* a-SiCN:H with 39 at.% H (modeled as Si₃₆N₂₂C₂₈H₅₄), reaction Si-C + HF → Si-F + H-C of one molecule with one Si-C bond, at one 1.85 Å bond picked as typical, with the attacked Si bonded to 1 H, 1 N and 2 C, and the leaving C to 1 H and 3 Si at angles of 106°, 110° and 116° to the bond, at the transition state: r2SCAN+rVV10 (remark: the glass is a bond-switching model) partial charge of the attacked silicon from Bader analysis 2.89 e, Bader effective charge of the departing C atom -1.96 e, partial charge (Bader) on the molecule's F -0.82 e, Bader effective charge of the H atom that undergoes transfer 0.38 e
* gas-phase dissociative ionization e⁻ + AcOEt → OEt⁺ (rearranged) + CH3CO + 2 e⁻, parent molecule: ethyl acetate: CCSD(T)//ωB97X-D3(BJ) thermodynamic energy threshold E_thr at 0 K 10.56 eV
* gaseous c-C4F7, name: heptafluorocyclobutyl radical: ωB97M-V without VV10//ωB97X-D3(BJ) permanent dipole moment (PDM) 1.01 D
* cubic SrTiO3 [Pm-3m], Mg on Ti's site: DD-RSH-CAM E(0/-2) - E_VBM 1.08 eV, E_CBM - E(0/-2) 3.19 eV
* methylated amorphous SiO2 (a model of SiOCH), with 2.8 Si-CH3 and 1.4 OH per nm², reaction O-H* + Ru(EtCp)2 → O-Ru(EtCp)* + EtCpH (Ru(EtCp)2 = bis(ethylcyclopentadienyl)ruthenium) at a full inhibitor layer of octylphosphonic acid (bound by OctPO3H2 + OH* → PC8H18O3* + H2O; 0.7 per nm²), 1.45 nm² cell, gas at 10 Pa: transition-state theory on r2SCAN+rVV10 (remark: not checked against measurements; one patch of a glass that a learned potential made; the slab may have a lower form; with estimated vibrations) log10 of the pre-exponential factor for the reaction from the adsorbed state in s⁻¹ at 250 °C 13.2, decadic logarithm of the rate coefficient in s⁻¹ for reaction out of the adsorbed state at 250 °C -9.5
* silicon (Si), Al at an interstitial site (Alᵢ), charge +2, spin 1/2, about Td symmetry, nucleus: Si with 4 Si at 2.36 to 2.43 Å and 1 Al at 2.77 Å, 2.77 Å from the atom with the most spin, mean of 6 alike: DD-PBE0 on HSE06 geometries ∫(ρ↑ − ρ↓) dV over the atom's Voronoi cell 0.018 electrons
* Al(CH3)Cl2 adsorbed on Al-terminated Al3Ti(110): rev-vdW-DF2 (remark: this method missed its lab check) ΔE_ads (negative for stable adsorption) -1.77 eV, energy of formation from Al(s), CH₄(g), HCl(g) and H₂(g) -3.30 eV
* reaction InFCl(g) + e⁻ → InCl(g) + F⁻(g): PBE0-D3(BJ)//ωB97X-D3(BJ) (remark: not checked against measurements) thermodynamic energy threshold E_thr at 0 K -0.56 eV
* Pd2Si [P-62m], interstitial O, under 1 bar of O2, if no compound forms: PBEsol on rescaled r2SCAN geometries (remark: not checked against measurements) log₁₀ ceq (dissolved O atoms per host atom, T = 100 °C) -3.0, log₁₀ ceq (dissolved O atoms per host atom, T = 400 °C) -3.6, log₁₀ ceq (dissolved O atoms per host atom, T = 800 °C) -3.7
* the gas-phase dissociative electron attachment e⁻ + SiMe(OEt)3 → SiMe(OEt)2⁻ + OEt: B2GP-PLYP-D3(BJ)//ωB97X-D3(BJ) (remark: not checked against measurements; a structure keeps a stray imaginary mode) thermodynamic energy threshold E_thr at 0 K 4.16 eV
* Hf–O bond cleavage in Hf(OH)₃-OHf(OH)₃ (a cluster model of HfO₂) by OH⁻ in aqueous solution, hydrolytic pathway, 1 M etchant, 2 added explicit waters: r2SCAN-D4/SMD//B3LYP-D4 (remark: this method missed its lab check; includes the metal's uptake of water; the metal may hold too few waters; forms with a further bridge, which can be much lower, were left out) ΔG(separated reactants → reactant complex) at 25 °C -112.6 kJ/mol, free energy change from the separate reactants to the Hf-O bond-breaking transition state at 25 °C -62.1 kJ/mol, G_rel of the product complex (25 °C, reference: infinitely separated reactants) -72.1 kJ/mol
* aqueous reaction HOOCCOOH + Zn(OH)(OSn(OH)3)(H2O)2 → Sn(OH)3(OC(O)(C(O)(OH))) + Zn(OH)2(H2O)2, 1 mol dm⁻³ in pure water, undissociated forms, no explicit solvent: ωB97M-V/SMD//B3LYP-D4 (remark: checked against only a few measurements) ΔrG(25 °C) -4.0 kJ/mol, electronic reaction energy ΔE 20.7 kJ/mol
* free pair of neutral ruthenium and cesium atoms, zero of energy at infinitely separated atoms, lowest electronic state obtained: scalar-relativistic ωB97M-V (remark: not checked against measurements) interaction energy at a separation of 0.8 Å 668.4 eV, interaction energy at a separation of 0.9 Å 425.3 eV, interaction energy at a separation of 1 Å 273.6 eV, interaction energy at a separation of 1.1 Å 175.0 eV, interaction energy at a separation of 1.2 Å 112.6 eV, interaction energy at a separation of 1.3 Å 72.78 eV
* abstraction reaction AlH(CH₃)₂ + H → Al(CH₃)₂ + H₂ in the gas phase: ωB97X-D3(BJ) reaction entropy change ΔS at 298 K and a pressure of 1 bar 9.9 J/(mol K), ΔZPE of reaction 7.3 kJ/mol
* CoSi₂(111) without adsorbates, its outer trilayer consisting of one Co plane between two Si planes, Co atom (bonded to 3 C and N, and to Si of the surface) of intact adsorbed Co(CO)3(NO), at a coverage of 0.91/nm²: RPBE ΔSCF on r2SCAN+rVV10 geometries (remark: its lab check passed, but had no case like this; its calibration, in a metal, may not carry over; at best metastable, as a reacted form is lower; less sure for a transition metal in a compound) Co 2p3/2 core-level binding energy relative to EF (calibrated against one experimental peak) 779.85 eV
* indium phosphide (InP) [F4̄3m], isotropic in-plane tensile strain, (100) orientation, out-of-plane lattice spacing optimized: r2SCAN (remark: not checked against measurements) ideal biaxial tensile strength σid (first peak in true stress) 11.3 GPa, biaxial engineering strain at peak stress 22 %, ideal strength normalized by the biaxial modulus 0.121